Relaxed structures from a DFT study of Mg on Al's site at the Al core of the 30° Shockley partial in AlAs (F-43m)

They can include metastable forms and reference structures, such as a clean host or a free molecule. Learned potentials proposed many of the starting structures, and made any amorphous part.

The defect in the perfect supercell (Al287As288Mg, charge +1), relaxed in r2SCAN:
576
Lattice="20.8685 -19.675 0 20.8685 19.675 0 0 0 16.0646" pbc="T T T"
As 20.869 -17.216 0
Al 23.187 -16.399 0.001
As 16.231 -13.933 0
As 23.184 -13.94 0.001
Al 18.551 -13.117 0.001
Al 25.502 -13.122 0.001
As 11.594 -10.657 -0.001
As 18.548 -10.657 0
As 25.498 -10.663 0.003
Al 13.913 -9.838 0
Al 20.868 -9.839 0.001
Al 27.817 -9.842 0.001
As 13.913 -7.378 -0.001
As 20.865 -7.38 0.001
As 27.795 -7.383 0.016
Al 9.276 -6.559 -0.001
Al 16.231 -6.559 0
Al 23.184 -6.561 0.001
As 9.276 -4.099 -0.001
As 16.232 -4.098 0
As 23.188 -4.101 0.001
As 30.149 -4.107 0
Al 4.638 -3.281 -0.001
Al 11.594 -3.28 0
Al 18.551 -3.281 0
Al 25.508 -3.284 0
As 4.638 -0.822 -0.001
As 11.594 -0.819 0
As 18.552 -0.821 0
As 25.508 -0.823 0
As 32.457 -0.797 0.011
As 39.422 -0.819 -0.001
Al 0.003 -0.002 0
Al 6.956 -0.003 0
Al 13.913 0 0
Al 20.87 -0.001 0
Al 27.827 -0.005 -0.001
Al 34.783 0.002 -0.001
As 6.956 2.456 0
As 13.913 2.461 0
As 20.87 2.458 0
As 27.825 2.457 0
As 34.783 2.465 0
Al 9.274 3.277 0.001
Al 16.232 3.279 -0.001
Al 23.188 3.278 -0.001
Al 30.142 3.278 0
Al 37.103 3.281 0
As 9.274 5.736 0.001
As 16.232 5.738 -0.001
As 23.188 5.737 -0.001
As 30.143 5.74 -0.001
Al 11.591 6.565 0
Al 18.549 6.561 -0.001
Al 25.506 6.557 -0.001
Al 32.462 6.557 0
As 25.507 9.016 -0.002
Al 13.92 9.842 0.02
Al 20.867 9.839 -0.002
Al 27.824 9.837 -0.001
As 27.827 12.296 -0.002
Al 16.233 13.104 0.018
As 13.96 12.268 0.08
Al 19.71 -16.398 2.008
As 19.707 -13.938 2.009
As 26.664 -13.939 2.009
Al 15.073 -13.117 2.009
Al 22.026 -13.12 2.009
As 15.071 -10.656 2.008
As 22.023 -10.661 2.01
As 28.983 -10.658 2.008
Al 10.434 -9.838 2.007
Al 17.39 -9.838 2.009
Al 24.342 -9.841 2.011
As 10.436 -7.378 2.007
As 17.389 -7.378 2.008
As 24.332 -7.382 2.015
As 31.304 -7.375 2.004
Al 12.754 -6.559 2.007
Al 19.708 -6.56 2.009
Al 26.648 -6.563 2.018
Al 33.639 -6.576 2.017
As 5.798 -4.1 2.007
As 12.754 -4.098 2.007
As 19.71 -4.1 2.008
As 26.664 -4.102 2.011
As 33.62 -4.104 2.004
Al 8.116 -3.281 2.008
Al 15.073 -3.279 2.008
Al 22.029 -3.281 2.009
Al 28.988 -3.287 2.003
Al 35.938 -3.285 2.001
As 1.162 -0.82 2.008
As 8.116 -0.821 2.008
As 15.073 -0.819 2.007
As 22.029 -0.822 2.008
As 28.984 -0.823 2.009
As 35.941 -0.821 2.006
Al 3.48 -0.001 2.008
Al 10.434 -0.002 2.008
Al 17.392 -0.002 2.007
Al 24.348 -0.003 2.007
Al 31.298 0.008 2.016
Al 38.26 -0.002 2.006
As 3.479 2.458 2.008
As 10.434 2.457 2.009
As 17.392 2.458 2.007
As 24.348 2.457 2.008
As 31.301 2.469 2.011
As 38.259 2.459 2.008
Al 5.797 3.277 2.009
Al 12.752 3.278 2.008
Al 19.71 3.279 2.007
Al 26.666 3.276 2.007
Al 33.622 3.28 2.009
As 12.752 5.737 2.008
As 19.71 5.738 2.006
As 26.666 5.736 2.007
As 33.622 5.741 2.008
Al 15.075 6.545 2.014
Al 8.114 6.558 2.008
Al 22.028 6.558 2.007
Al 28.983 6.557 2.007
As 15.081 8.997 2.021
As 22.03 9.017 2.006
As 28.985 9.017 2.007
Al 10.435 9.841 2.004
Al 17.391 9.838 2.009
Al 24.347 9.837 2.006
As 17.417 12.297 2.02
As 24.35 12.296 2.005
Al 19.726 13.117 2.013
Al 26.667 13.116 2.006
As 19.713 15.577 2.006
Al 22.03 16.396 2.007
As 20.869 -17.217 4.016
Al 23.187 -16.398 4.016
As 16.231 -13.937 4.016
As 23.186 -13.938 4.017
Al 18.55 -13.118 4.017
Al 25.505 -13.119 4.017
As 11.594 -10.656 4.016
As 18.547 -10.658 4.017
As 25.504 -10.66 4.017
Al 13.912 -9.838 4.016
Al 20.866 -9.839 4.018
Al 27.824 -9.84 4.016
As 13.912 -7.377 4.016
As 20.862 -7.38 4.019
As 27.822 -7.38 4.018
Al 9.277 -6.559 4.015
Al 16.23 -6.558 4.016
Al 23.18 -6.56 4.021
Al 30.145 -6.564 4.011
As 9.277 -4.1 4.015
As 16.231 -4.098 4.016
As 23.187 -4.101 4.018
As 30.144 -4.102 4.016
As 37.1 -4.099 4.013
Al 4.639 -3.28 4.015
Al 11.594 -3.28 4.016
Al 18.551 -3.281 4.016
Al 25.506 -3.282 4.017
Al 32.465 -3.285 4.011
As 4.639 -0.821 4.016
As 11.595 -0.82 4.016
As 18.551 -0.822 4.015
As 25.505 -0.822 4.017
As 32.462 -0.82 4.016
As 39.419 -0.82 4.014
Al 0.001 -0.001 4.015
Al 6.957 -0.001 4.016
Al 13.913 -0.001 4.016
Al 20.87 -0.002 4.016
Al 27.824 -0.004 4.016
Al 34.782 -0.003 4.014
As 6.957 2.458 4.016
As 13.913 2.459 4.016
As 20.87 2.458 4.015
As 27.825 2.457 4.016
As 34.782 2.459 4.016
Al 9.274 3.279 4.017
Al 16.234 3.271 4.018
Al 23.188 3.278 4.015
Al 30.141 3.281 4.019
Al 37.1 3.278 4.016
As 9.275 5.738 4.016
As 16.237 5.728 4.021
As 23.189 5.737 4.014
As 30.143 5.741 4.017
Al 11.593 6.559 4.016
Al 18.552 6.556 4.016
Al 25.506 6.557 4.015
Al 32.462 6.558 4.016
As 11.594 9.019 4.016
As 18.555 9.015 4.017
As 25.508 9.016 4.014
Al 13.914 9.835 4.017
Al 20.873 9.837 4.016
Al 27.825 9.837 4.015
As 13.916 12.295 4.035
As 20.883 12.295 4.019
As 27.828 12.296 4.013
Al 16.234 13.114 4.014
Al 23.197 13.117 4.016
As 23.19 15.576 4.015
Al 18.55 16.394 4.013
Al 19.71 -16.397 6.024
As 19.709 -13.937 6.024
As 26.665 -13.938 6.025
Al 15.072 -13.117 6.024
Al 22.028 -13.118 6.025
As 15.071 -10.657 6.024
As 22.026 -10.659 6.025
As 28.984 -10.658 6.025
Al 10.434 -9.838 6.024
Al 17.389 -9.838 6.024
Al 24.346 -9.84 6.025
As 10.435 -7.378 6.023
As 17.387 -7.378 6.024
As 24.345 -7.38 6.026
As 31.3 -7.377 6.025
Al 12.753 -6.559 6.024
Al 19.704 -6.559 6.025
Al 26.665 -6.562 6.026
Al 33.62 -6.56 6.024
As 5.8 -4.099 6.023
As 12.754 -4.099 6.024
As 19.709 -4.1 6.025
As 26.666 -4.101 6.025
As 33.62 -4.098 6.024
Al 8.117 -3.28 6.024
Al 15.072 -3.28 6.024
Al 22.028 -3.28 6.025
Al 28.986 -3.285 6.024
Al 35.941 -3.283 6.022
As 1.161 -0.82 6.023
As 8.117 -0.82 6.024
As 15.073 -0.82 6.024
As 22.028 -0.821 6.025
As 28.985 -0.823 6.024
As 35.941 -0.821 6.023
Al 3.479 -0.001 6.024
Al 10.435 -0.001 6.024
Al 17.393 -0.005 6.024
Al 24.346 -0.002 6.024
Al 31.303 -0.004 6.023
Al 38.26 -0.002 6.023
As 3.478 2.458 6.024
As 10.435 2.459 6.024
As 17.395 2.452 6.024
As 24.346 2.458 6.024
As 31.303 2.459 6.024
As 38.259 2.459 6.023
Al 5.797 3.278 6.024
Al 12.753 3.279 6.024
Al 19.712 3.276 6.024
Al 26.664 3.277 6.024
Al 33.622 3.277 6.023
As 12.753 5.738 6.025
As 19.713 5.735 6.024
As 26.666 5.737 6.024
As 33.621 5.739 6.023
Al 8.115 6.558 6.025
Al 15.073 6.554 6.024
Al 22.031 6.556 6.024
Al 28.982 6.56 6.023
As 15.076 9.013 6.025
As 22.033 9.015 6.023
As 28.984 9.019 6.023
Al 10.435 9.837 6.025
Al 17.393 9.837 6.023
Al 24.35 9.836 6.023
As 17.399 12.296 6.022
As 24.357 12.295 6.022
Al 19.716 13.117 6.022
Al 26.672 13.116 6.023
As 19.712 15.576 6.022
Al 22.03 16.395 6.023
As 20.869 -17.216 8.031
Al 23.188 -16.397 8.032
As 16.231 -13.936 8.031
As 23.187 -13.938 8.032
Al 18.55 -13.118 8.032
Al 25.505 -13.118 8.033
As 11.594 -10.656 8.031
As 18.548 -10.658 8.032
As 25.505 -10.659 8.033
Al 13.912 -9.837 8.032
Al 20.867 -9.839 8.032
Al 27.824 -9.839 8.034
As 13.912 -7.377 8.032
As 20.863 -7.38 8.031
As 27.823 -7.38 8.034
Al 9.277 -6.559 8.032
Al 16.23 -6.558 8.033
Al 23.181 -6.56 8.03
Al 30.146 -6.564 8.039
As 9.277 -4.099 8.032
As 16.232 -4.098 8.033
As 23.187 -4.1 8.032
As 30.145 -4.101 8.034
As 37.101 -4.099 8.032
Al 4.64 -3.279 8.031
Al 11.594 -3.28 8.032
Al 18.551 -3.281 8.033
Al 25.507 -3.281 8.033
Al 32.465 -3.284 8.036
As 4.64 -0.82 8.031
As 11.595 -0.82 8.032
As 18.552 -0.822 8.034
As 25.506 -0.821 8.032
As 32.462 -0.82 8.031
As 39.419 -0.82 8.031
Al 0.001 -0.001 8.031
Al 6.957 -0.001 8.031
Al 13.913 -0.001 8.032
Al 20.87 -0.001 8.033
Al 27.825 -0.004 8.032
Al 34.782 -0.003 8.031
As 6.957 2.459 8.032
As 13.913 2.459 8.033
As 20.87 2.458 8.033
As 27.825 2.458 8.032
As 34.782 2.459 8.031
Al 9.275 3.279 8.032
Al 16.234 3.272 8.031
Al 23.189 3.278 8.033
Al 30.141 3.281 8.028
Al 37.1 3.278 8.031
As 9.275 5.739 8.033
As 16.237 5.729 8.028
As 23.189 5.737 8.033
As 30.143 5.742 8.03
Al 11.593 6.56 8.033
Al 18.553 6.556 8.031
Al 25.507 6.557 8.032
Al 32.462 6.558 8.03
As 11.594 9.019 8.035
As 18.556 9.015 8.029
As 25.508 9.016 8.032
Al 13.915 9.836 8.032
Al 20.873 9.837 8.029
Al 27.825 9.837 8.032
As 13.917 12.295 8.013
As 20.884 12.295 8.024
As 27.828 12.297 8.032
Al 16.235 13.114 8.03
Al 23.198 13.117 8.028
As 23.191 15.576 8.03
Al 18.551 16.394 8.031
Al 19.71 -16.397 10.039
As 19.708 -13.937 10.039
As 26.665 -13.938 10.041
Al 15.073 -13.116 10.039
Al 22.027 -13.119 10.04
As 15.071 -10.656 10.039
As 22.024 -10.66 10.04
As 28.984 -10.657 10.043
Al 10.434 -9.838 10.04
Al 17.391 -9.837 10.04
Al 24.343 -9.841 10.04
As 10.436 -7.378 10.04
As 17.389 -7.378 10.04
As 24.334 -7.382 10.037
As 31.306 -7.374 10.047
Al 12.753 -6.559 10.04
Al 19.709 -6.559 10.041
Al 26.65 -6.562 10.034
Al 33.642 -6.575 10.031
As 5.799 -4.1 10.039
As 12.754 -4.098 10.04
As 19.71 -4.1 10.041
As 26.665 -4.101 10.04
As 33.621 -4.103 10.043
Al 8.116 -3.281 10.04
Al 15.072 -3.279 10.041
Al 22.03 -3.281 10.041
Al 28.988 -3.286 10.046
Al 35.939 -3.285 10.044
As 1.163 -0.819 10.038
As 8.117 -0.821 10.04
As 15.073 -0.819 10.041
As 22.029 -0.822 10.041
As 28.984 -0.822 10.039
As 35.942 -0.82 10.039
Al 3.48 -0.001 10.039
Al 10.434 -0.002 10.04
Al 17.392 -0.001 10.041
Al 24.349 -0.003 10.042
Al 31.298 0.009 10.031
Al 38.26 -0.001 10.04
As 3.479 2.458 10.039
As 10.434 2.458 10.04
As 17.392 2.458 10.042
As 24.348 2.457 10.041
As 31.301 2.47 10.036
As 38.26 2.46 10.039
Al 5.797 3.278 10.04
Al 12.752 3.279 10.041
Al 19.711 3.279 10.041
Al 26.666 3.277 10.04
Al 33.622 3.28 10.037
As 12.752 5.739 10.042
As 19.711 5.738 10.041
As 26.666 5.737 10.04
As 33.622 5.742 10.039
Al 15.075 6.546 10.034
Al 8.114 6.558 10.042
Al 22.029 6.558 10.04
Al 28.983 6.558 10.04
As 15.081 8.998 10.029
As 22.03 9.017 10.04
As 28.985 9.018 10.04
Al 10.435 9.841 10.046
Al 17.392 9.838 10.036
Al 24.348 9.837 10.039
As 17.421 12.297 10.023
As 24.351 12.296 10.039
Al 19.727 13.117 10.03
Al 26.667 13.116 10.04
As 19.714 15.577 10.038
Al 22.031 16.397 10.038
As 20.87 -17.216 12.047
Al 23.188 -16.398 12.047
As 16.232 -13.933 12.047
As 23.184 -13.939 12.048
Al 18.552 -13.116 12.048
Al 25.503 -13.121 12.048
As 11.594 -10.656 12.048
As 18.549 -10.656 12.048
As 25.499 -10.662 12.048
Al 13.913 -9.838 12.048
Al 20.868 -9.839 12.048
As 13.913 -7.377 12.048
As 20.865 -7.38 12.049
As 27.798 -7.382 12.037
Al 9.276 -6.559 12.048
Al 16.231 -6.559 12.048
Al 23.184 -6.561 12.049
As 9.276 -4.099 12.048
As 16.232 -4.098 12.048
As 23.188 -4.101 12.049
As 30.15 -4.106 12.049
As 37.101 -4.1 12.05
Al 4.638 -3.28 12.047
Al 11.594 -3.28 12.048
Al 18.552 -3.281 12.049
Al 25.509 -3.284 12.05
As 4.639 -0.821 12.047
As 11.595 -0.819 12.048
As 18.552 -0.821 12.049
As 25.508 -0.823 12.049
As 32.457 -0.795 12.035
As 39.423 -0.819 12.046
Al 0.003 -0.001 12.046
Al 6.957 -0.002 12.048
Al 13.913 0 12.049
Al 20.871 -0.001 12.049
Al 27.827 -0.005 12.049
Al 34.783 0.003 12.047
As 6.956 2.457 12.048
As 13.913 2.461 12.049
As 20.87 2.458 12.049
As 27.826 2.457 12.048
As 34.783 2.466 12.046
Al 9.274 3.278 12.048
Al 16.232 3.279 12.05
Al 23.189 3.278 12.048
Al 30.142 3.279 12.047
Al 37.103 3.281 12.046
As 9.274 5.736 12.049
As 16.232 5.738 12.05
As 23.188 5.737 12.048
As 30.143 5.74 12.048
Al 11.591 6.566 12.049
Al 18.549 6.561 12.048
Al 25.506 6.557 12.048
Al 32.462 6.557 12.047
As 18.549 9.02 12.048
As 25.507 9.017 12.048
Al 13.921 9.843 12.029
Al 20.867 9.839 12.047
Al 27.824 9.837 12.048
As 13.962 12.27 11.969
As 20.873 12.298 12.047
As 27.827 12.297 12.047
Al 16.235 13.104 12.022
Al 23.19 13.116 12.048
As 23.189 15.576 12.047
Al 18.547 16.394 12.046
Al 27.818 -9.842 12.05
Al 30.123 -6.578 12.06
Al 32.468 -3.262 12.053
As 11.594 9.024 12.055
Al 19.716 -16.391 14.056
As 19.71 -13.932 14.056
As 26.654 -13.949 14.057
Al 15.073 -13.117 14.056
Al 22.029 -13.117 14.057
As 15.072 -10.656 14.056
As 22.025 -10.658 14.057
As 28.961 -10.684 14.058
Al 10.434 -9.838 14.056
Al 17.391 -9.838 14.057
Al 24.345 -9.84 14.057
Al 31.268 -9.836 14.057
As 10.436 -7.378 14.056
As 17.389 -7.378 14.056
As 24.34 -7.381 14.058
As 31.21 -7.411 14.06
Al 12.754 -6.559 14.056
Al 19.708 -6.56 14.057
Al 26.661 -6.565 14.058
Mg 33.618 -6.557 14.054
As 5.798 -4.099 14.055
As 12.754 -4.098 14.056
As 19.71 -4.1 14.057
As 26.668 -4.103 14.057
As 33.628 -3.986 14.056
Al 8.116 -3.28 14.056
Al 15.073 -3.28 14.056
Al 22.03 -3.281 14.057
Al 28.992 -3.289 14.057
Al 35.936 -3.253 14.054
As 1.16 -0.822 14.055
As 8.117 -0.82 14.056
As 15.073 -0.819 14.056
As 22.03 -0.822 14.057
As 28.986 -0.824 14.057
As 35.96 -0.79 14.055
Al 3.478 -0.005 14.056
Al 10.434 -0.001 14.056
Al 17.392 -0.001 14.057
Al 24.349 -0.003 14.057
Al 31.304 -0.001 14.056
Al 38.274 0.014 14.055
As 3.474 2.453 14.056
As 10.434 2.46 14.057
As 17.392 2.458 14.056
As 24.348 2.457 14.056
As 31.303 2.463 14.056
As 38.266 2.473 14.055
Al 5.792 3.27 14.057
Al 12.752 3.282 14.057
Al 19.71 3.28 14.056
Al 26.666 3.277 14.056
Al 33.623 3.278 14.056
As 12.752 5.743 14.057
As 19.709 5.739 14.056
As 26.666 5.737 14.056
As 33.622 5.741 14.056
Al 8.102 6.541 14.057
Al 15.07 6.567 14.056
Al 22.028 6.559 14.056
Al 28.983 6.558 14.056
As 15.066 9.025 14.057
As 22.028 9.018 14.055
As 28.984 9.018 14.056
Al 17.384 9.845 14.055
Al 24.346 9.837 14.055
As 17.387 12.303 14.054
As 24.35 12.296 14.055
Al 19.704 13.115 14.054
Al 26.667 13.116 14.055
As 19.71 15.576 14.054
Al 22.027 16.394 14.055
Al 30.119 -6.58 16.055
As 37.1 -4.1 16.059
Al 32.467 -3.264 16.058
As 11.593 9.023 16.06
As 18.549 9.02 16.062
As 20.872 12.298 16.061
Al 23.189 13.116 16.062
As 23.189 15.575 16.063
Al 18.546 16.393 16.062
